r2SCAN, of the electrons alone, at long wavelengths predicts that K3BiF6 in Fm-3m has an optical refractive index of 1.440 and a refractive index anisotropy (Δn) of 0.000.

r2SCAN, of the electrons alone, at long wavelengths gives trigonal dipotassium hexafluorostannate in P-3m1 an optical refractive index of 1.434 and a refractive index anisotropy (Δn) of 0.012.